Computed values

DFT (r2SCAN) predicts that the point defect N_i in tantalum (space group Im-3m, #229) (N at its preferred site, with 6 Ta in its coordination shell) has a closest N-Ta contact of 2.03 Å and a distance between the N atom and the closest Ta site of the perfect lattice of 1.65 Å.

PBEsol ΔSCF on r2SCAN+rVV10 geometries predicts that a C atom (in C5H2F6O2; bonded to 3 F and C; one of 2 alike) of reacted hexafluoroacetylacetone (enol) (inserted into a surface Si-Si bond) on Si(100)-(2×1) slab with one NH2 at the same end of every dimer in a row and one H at the opposite end (adsorption density 0.85 nm⁻²) (remark: not checked against measurements; other products may be lower; less sure, as electrons probably drifted into a level that the hole pulls down) has a C 1s core-level shift relative to C bonded to 3 F and C in gas-phase Hhfac, averaged over 2 such atoms of -2.13 eV.

DFT (r2SCAN) gives an O atom (bonded to 4 In; 3.96 Å from the defect) at an O vacancy with one H 3.7 Å away (charge -1; as H on metal; the missing O was bonded to 4 In; the metals nearest to the vacant site are Ga at 1.7 Å, In at 1.7 Å, In at 1.8 Å, In at 3.2 Å and Zn at 3.6 Å) in amorphous In-Ga-Zn-O (In:Ga:Zn = 4:1:1) (remark: such values missed their lab check; a learned potential made the glass; it may ionize in a larger cell; metals trap two of the electrons, and in HSE06 such forms are almost never as stable as charge +1) an oxygen-17 quadrupolar coupling C_Q of 1.81 MHz and a quadrupole asymmetry parameter η of 0.41.

hybrid DFT (HSE06) gives the (Mg_Si + F_i) complex in 4H-silicon carbide (global-minimum configuration found for each charge state) (remark: the spin is unsure; not checked against measurements) a donor level (0/+) above Ev of 0.54 eV, a pressure coefficient of ε(+1/0) − EV of 1 meV/GPa and a pressure coefficient of EC − ε(+1/0) of 1 meV/GPa.

rev-vdW-DF2//r2SCAN+rVV10 predicts that the reaction In* + THF(g) → In(THF)* at a top In atom (originally bonded to 3 O and 3 F) on fluorinated bixbyite In2O3(111), with 3.4 F per nm² (1.78 nm² cell) (remark: not checked against measurements; a state may be metastable) has a ΔE_rxn for the ligand-uptake step of -0.48 eV.

r2SCAN with HSE06 band edges + a polaron self-interaction correction gives the point defect Ba_Al in YAG (YAG) (space group Ia-3d, #230) (Wyckoff 24d, CN = 4 (O), d_avg = 1.77 Å, optimal growth conditions for incorporation, μ_Ba = μ_Ba(element) + (-5.18 eV), μ_Al = μ_Al(element) + (-6.85 eV)) (remark: a lower state may be missing; not converged with the cell's size; not checked against measurements) a ΔEf(q = 0) with the Fermi energy at the VBM of 5.77 eV.

hybrid DFT (HSE06) predicts that the point defect Bi_Dy in dysprosium oxide (space group Ia-3, #206) (lattice site of multiplicity 8 and Wyckoff letter a, bonded to 6 O, bond lengths averaging 2.28 Å) (remark: spin-orbit coupling matters here, and is left out; the host's gap may be too narrow; 4f levels left out) has a transition level (0/2+) above Ev of 1.86 eV, a transition level (0/2+) below Ec of 3.60 eV, a transition level (2-/0) above Ev of 4.78 eV and a transition level (2-/0) below Ec of 0.69 eV.

DFT (r2SCAN) predicts that an O atom (bonded to 2 Ga and 1 Zn; 3.76 Å from the defect) at interstitial H (charge -1; as a hydroxyl; nearest metals Zn at 2.4 Å, Ga at 2.4 Å, Ga at 2.4 Å, Zn at 2.5 Å and Ga at 2.6 Å) in amorphous Ga-Zn oxide (Ga:Zn = 2:1) (remark: such values missed their lab check; a learned potential made the glass; metals trap two of the electrons; includes a lasting rearrangement of the glass) has an oxygen-17 quadrupolar coupling C_Q of 5.00 MHz and a quadrupole asymmetry parameter η of 0.79.

PW6B95-D3(BJ)//ωB97X-D3(BJ) gives the reaction InF3(g) + Si2Cl6(g) → In(SiCl3)F2(g) + SiCl3F(g) (remark: not checked against measurements) an enthalpy of reaction at 298 K of -145.6 kJ/mol.

detailed balance with unit sticking on r2SCAN+rVV10//rev-vdW-DF2 gives Al(Me-amd)I2 adsorbed on Al/Cu-terminated θ-CuAl2(101) (Me-amd: N,N'-dimethylacetamidinate) (remark: the same calculation in rev-vdW-DF2 missed its lab check on binding energies) a log₁₀ of the desorption rate coefficient in s⁻¹ at 200 °C of -0.2, a log₁₀ of the desorption rate coefficient in s⁻¹ at 300 °C of 3.2 and a log₁₀ of the desorption rate coefficient in s⁻¹ at 400 °C of 5.6.

rev-vdW-DF2 predicts that the band of the C-H stretch of CH bonded to two C, Pt and Ru (4 modes per cell) at the reacting site after the step Pt(MeCp)Me3 → C9H15Pt* + H* (Pt(MeCp)Me3 dissociates at a C-H bond of the ring's methyl) on bare Ru(0001) (1.0 nm² cell) (remark: the product may have lower forms) has a d_avg of the bonds involved in the stretching mode of 1.093 Å.

HSE06 on r2SCAN geometries predicts that C-substituted cubic BN (F-43m) ([C] = 5.3×10²¹ cm⁻³, 6.25% of N sites) (periodic charge-neutral doping, pristine r2SCAN lattice constants, SOC not included) (remark: not checked against measurements) has a doping-induced shift of the lowest level of the split conduction band edge of 0.152 eV, a spectral weight of the lowest level of the split conduction band edge of 67 %, a doping-induced energy shift of the second level from the bottom of the split CB edge manifold of 0.390 eV and a spectral weight of the second-lowest sublevel of the split CBM of 33 %.

DFT (r2SCAN) predicts that an O atom (bonded to 2 In and 1 Ga; 3.88 Å from the defect) at interstitial H (charge -1; as H on metal; nearest metals In at 1.8 Å, Ga at 1.9 Å, Ga at 2.6 Å, In at 2.7 Å and Ga at 3.2 Å) in amorphous indium gallium oxide with an atomic In:Ga ratio of 1:2 (remark: not checked against measurements; a learned potential made the glass; usually not the lowest form at this charge; without the cell's charged background, about 0.2 eV higher per unit of positive charge; with the core hole its sign may differ) has an O 1s binding energy shift without final-state effects, relative to the O average in the defect-free film of -0.52 eV and an O 1s binding energy shift in the initial-state approximation, relative to the same atom without the defect of -0.10 eV.

r2SCAN+rVV10 predicts that Ca adatom on a free-standing 1H-WSe2 monolayer containing a single top-layer Se vacancy (remark: not checked against measurements) has an energy barrier for penetration through the sheet from above, measured from the landing site of 6.19 eV and a penetration barrier from below, relative to the landing site of 4.44 eV.

DFT (r2SCAN) predicts that α-phase Ga2O3 (space group R-3c) with 2.08% of the O atoms replaced by H (1.3×10²¹ cm⁻³) (periodic charge-neutral doping, pristine r2SCAN lattice constants, SOC not included) (remark: not checked against measurements; the mass is rough, as the band is strongly mixed) has a v_doped/v_undoped (band velocity at the Fermi surface, supercell folding corrected) of 0.67.

PBEsol on rescaled r2SCAN geometries gives cleavage fracture on a (111) plane decorated with Hf_Rh substitutional defects in rhodium (space group Fm-3m, #225) (Γ_Hf = 4.0 nm⁻² (1 per 4 primitive 2D cells), cell charge q = 0, cleaved between atomic planes spaced by 2.19 Å) (remark: not checked against measurements; may be of another magnetic state) a change in rigid work of separation per Hf atom relative to the pure crystal of 0.05 eV, an ideal cleavage strength (rigid separation, estimated at the opening where the r2SCAN stress peaks) of 36.1 GPa and a relative shift of the maximum traction from the pure-crystal value, estimated at the opening of maximum traction in r2SCAN of -4.7 %.